Q: What does r²SCAN-D4//ωB97X-D3(BJ) give for the gas-phase dissociative electron attachment e⁻ + Mo(PMe3) → Mo⁻ + PMe3 (remark: not checked against measurements; a ground state's spin is unsure)?
A: The thermochemical threshold at 0 K is 0.13 eV.

Task: estimate the ωB97M-V//ωB97X-D3(BJ) result for the gas-phase dissociative ionization e⁻ + PEt2 → PEt + C2H5⁺ + 2 e⁻ (remark: not checked against measurements).
Answer: thermochemical threshold at 0 K 10.84 eV

Task: estimate the B2GP-PLYP-D3(BJ)//ωB97X-D3(BJ) result for the SiH3⁻ + SiH3 channel of DEA to gaseous Si2H6 (remark: not checked against measurements).
Answer: thermochemical threshold at 0 K 1.96 eV

Task: estimate the ωB97M-V//ωB97X-D3(BJ) result for the gas-phase dissociative ionization e⁻ + Zr(OEt) → Zr + OEt⁺ (rearranged) + 2 e⁻ (remark: not checked against measurements; an atom's spin-orbit lowering may be too small).
Answer: thermochemical threshold at 0 K 10.99 eV

Q: What does ωB97M-V//ωB97X-D3(BJ) give for the gas-phase electron-impact dissociative ionization e + Al(SiH3)2 → Al(SiH3)⁺ + SiH3 + 2e (remark: not checked against measurements)?
A: The thermochemical threshold at 0 K is 8.88 eV.

Task: estimate the PBE0-D3(BJ)//ωB97X-D3(BJ) result for dissociative electron ionisation of an isolated WO2Cl2 molecule giving neutral WO2Cl, Cl⁺ and 2 outgoing electrons (remark: not checked against measurements).
Answer: thermochemical threshold at 0 K 17.59 eV

Q: What does PBE0-D3(BJ)//ωB97X-D3(BJ) give for the gas-phase dissociative electron attachment e⁻ + nPrSH → nPr + SH⁻ (parent molecule: 1-propanethiol) (remark: not checked against measurements)?
A: The thermochemical threshold at 0 K is 0.89 eV.

Q: What does PBE0-D3(BJ)//ωB97X-D3(BJ) give for the gas-phase dissociative ionization e⁻ + GeH(OMe) → Ge(OMe) + H⁺ + 2 e⁻ (remark: not checked against measurements)?
A: The thermochemical threshold at 0 K is 16.44 eV.

Q: What does PBE0-D3(BJ)//ωB97X-D3(BJ) give for the gas-phase dissociative ionization e⁻ + IrCp(NMe3) → IrCp⁺ + NMe3 + 2 e⁻ (remark: not checked against measurements)?
A: The thermochemical threshold at 0 K is 8.20 eV.

Task: estimate the CCSD(T)//ωB97X-D3(BJ) result for the gas-phase dissociative ionization e⁻ + SeH(NHMe) → Se(NHMe)⁺ + H + 2 e⁻ (remark: not checked against measurements).
Answer: thermochemical threshold at 0 K 10.75 eV

Q: What does ωB97M-V//ωB97X-D3(BJ) give for dissociative ionization of gas-phase TeBr(NH2) by electron impact to give Te(NH2)⁺ + Br + 2e⁻ (remark: not checked against measurements; a ground state's spin is unsure)?
A: The thermochemical threshold at 0 K is 10.34 eV.

Q: What does ωB97M-V//ωB97X-D3(BJ) give for the gas-phase dissociative electron attachment e⁻ + MoO(NMe2)2 → Mo(NMe2)2 + O⁻ (remark: not checked against measurements)?
A: The thermochemical threshold at 0 K is 5.25 eV.

Q: What does CCSD(T)//ωB97X-D3(BJ) give for dissociative electron ionisation of an isolated TaClBr molecule giving neutral TaCl, Br⁺ and 2 outgoing electrons (remark: not checked against measurements; includes a large, rough spin-orbit shift; a ground state's spin is unsure)?
A: The thermochemical threshold at 0 K is 16.01 eV.

Q: What does B2GP-PLYP-D3(BJ)//ωB97X-D3(BJ) give for gas-phase negative ion formation via e⁻ + TiF3(NH3) → TiF2(NH3)⁻ + F (remark: not checked against measurements)?
A: The thermochemical threshold at 0 K is 5.86 eV.

Q: What does B2GP-PLYP-D3(BJ)//ωB97X-D3(BJ) give for the gas-phase dissociative ionization e⁻ + Al(nPr)Cl → Al(nPr)⁺ + Cl + 2 e⁻ (remark: not checked against measurements)?
A: The thermochemical threshold at 0 K is 10.96 eV.

Task: estimate the ωB97M-V//ωB97X-D3(BJ) result for the polar dissociation of an isolated HfCl3(NH2) molecule to HfCl3⁺ and NH2⁻ by electron impact (remark: not checked against measurements).
Answer: thermochemical threshold at 0 K 11.77 eV